crystal & space group & system & functional & remark & result \\
\hline
Cd1 S2 Zn1 & Pmc2$_{1}$ & electron carriers & HSE06 + spin-orbit coupling & - & Seebeck coefficient at 600 K (doping 1e+18 per cm³) -371 μV/K; Seebeck coefficient at 600 K (doping 1e+19 per cm³) -184 μV/K; Seebeck coefficient at 600 K (doping 1e+20 per cm³) -57 μV/K \\
chalcopyrite GaAlAs$_{2}$ & - & - & r2SCAN meta-GGA & - & formation energy -0.54 eV per atom \\
Li3AuS2 & Ibam & at 300 K & r2SCAN meta-GGA & - & frequency below which heat is carried in 100 nm grains (50%) 44 cm-1; frequency below which heat is carried in 100 nm grains (90%) 199 cm-1 \\
BaSr2Al2Sn2 & Immm & - & PBEsol + spin-orbit coupling & - & superconducting temperature at other mu star (0.10) 0.00 K; superconducting temperature at other mu star (0.16) 0.00 K \\
Bi1 O3 Sc1 & R$\bar{3}$ & - & r2SCAN meta-GGA & - & rms displacement along one axis at 298 K (Bi) 0.094 Å; rms displacement along one axis at 298 K (Sc) 0.075 Å; rms displacement along one axis at 298 K (O) 0.095 Å \\
Ag1 Cu2 Se4 V1 & P$\bar{4}$2m & p-type carriers & HSE06 + spin-orbit coupling & - & Seebeck coefficient at 900 K (doping 1e+18 per cm³) 702 μV/K; Seebeck coefficient at 900 K (doping 1e+19 per cm³) 504 μV/K; Seebeck coefficient at 900 K (doping 1e+20 per cm³) 309 μV/K; Seebeck coefficient at 900 K (doping 1e+21 per cm³) 130 μV/K \\
Rh3 Te8 & R$\bar{3}$ & - & PBEsol + spin-orbit coupling & - & root mean square Fermi speed 0.40 ×10⁶ m/s; coupling weighted logarithmic mean phonon energy 13 meV; coupling weighted root mean square phonon energy 15 meV; lambda times mean square phonon energy 91 meV²; phonon energy below which half of lambda lies 13 meV; highest phonon energy 27 meV \\
Au1 La4 Li1 O8 & Cmmm & electron carriers & r2SCAN + spin-orbit coupling & - & Seebeck coefficient at 600 K (doping 1e+18 per cm³) -661 μV/K; Seebeck coefficient at 600 K (doping 1e+19 per cm³) -463 μV/K; Seebeck coefficient at 600 K (doping 1e+20 per cm³) -265 μV/K; Seebeck coefficient at 600 K (doping 1e+21 per cm³) -78 μV/K \\
Cs3Ho2Br9 & R-3c & - & r2SCAN and r2SCAN+rVV10 & - & electronic permittivity 3.13; ionic permittivity 3.66; refractive index 1.77; birefringence 0.004; reflectance below the gap 0.077; electronic polarisability 49.6 Å³ per formula unit \\
Ba3SrTi4O12 & I4mm & Sr 3d5/2 core level & HSE06 hybrid DFT & - & binding energy from the valence band top 129.90 eV \\
Al3 Si2 Y2 & C2/m & - & r2SCAN meta-GGA & without LO-TO splitting & highest zone-center phonon frequency 399 cm⁻¹ \\
Mg1 S1 Se1 Zn1 & P3m1 & - & r2SCAN meta-GGA & - & formation energy -1.18 eV per atom \\